| crystal | case | functional | remark | result |
|---|---|---|---|---|
| Si-O bond-breaking step in wet etching of low-k OSG (modeled by the Si(OSiH₃)₂(CH₃)-OSiH₃ cluster) by HF plus H₃O⁺ in water | 3 extra explicit water molecules, etchant 1 M with components pre-complexed, second non-lowest alternative, associative route | PBE0-D3(BJ)/SMD//B3LYP-D4 | this method missed its lab check | largest free energy barrier at 25 °C measured from the reactants or any preceding minimum 93.1 kJ/mol |
| gas-phase dissociative ionization e⁻ + AlCl(NMe2)2 → Al(NMe2)2⁺ + Cl + 2 e⁻ | - | CCSD(T)//ωB97X-D3(BJ) | not checked against measurements | 0 K thermochemical limit for the reaction 11.51 eV |